{"compound": "Cu1 In5 Te8", "space_group": "C2", "system": "(1 1 -1) facet", "method": "r2SCAN+rVV10", "γ_surf [J/m²]": 0.49}